When a two-dimensional structure of GeSb2S4 is calculated with rev-vdW-DF2 (remark: doubtful), the conduction band minimum below the vacuum level is 6.11 eV.
We ran AM05 on a two-dimensional structure of ordered WS1.5Se0.5 (remark: doubtful) and found that its conduction band minimum below the vacuum level is 3.59 eV.
We ran RPBE on a two-dimensional structure of cadmium fluoride (uniaxial strain of +3.2% parallel to the shortest primitive vector, no Poisson relaxation) and found that its conduction band minimum below the vacuum level is 4.57 eV.
We ran PBE on a two-dimensional structure of MoV2O8 (uniaxial strain of +0.5% parallel to the shortest primitive vector) (remark: doubtful) and found that its conduction band minimum below the vacuum level is 7.16 eV.
When a two-dimensional structure of Sb3In2GaSe6Te3 is calculated with r²SCAN+D3(BJ) (remark: doubtful), the conduction band minimum below the vacuum level is 4.06 eV.
We ran LDA on a two-dimensional structure of bismuth chloride (uniaxial ΔL/L0 = +0.8% along the in-plane direction orthogonal to a shortest lattice vector) and found that its conduction band minimum below the vacuum level is 4.52 eV.
We ran PBE on a sheet of SnGeBi4Te8 (+2.4% biaxial strain in its plane) and found that its conduction band minimum below the vacuum level is 4.61 eV.
When a two-dimensional structure of ordered WS0.5Se1.5 is calculated with PBE0@PBE (remark: doubtful), the conduction band minimum below the vacuum level is 3.27 eV.
We ran r2SCAN on a two-dimensional structure of ordered MoS0.5Se1.5 (under an in-plane biaxial strain of -0.75%) (remark: doubtful) and found that its conduction band minimum below the vacuum level is 4.17 eV.
We ran LAK on a two-dimensional structure of Bi2PbTe4 and found that its conduction band minimum below the vacuum level is 4.25 eV.
When a two-dimensional structure of gallium telluride is calculated with r2SCAN, the conduction band minimum below the vacuum level is 3.41 eV.
When a two-dimensional structure of ordered AlSe0.5S0.5 is calculated with r2SCAN, the conduction band minimum below the vacuum level is 3.87 eV.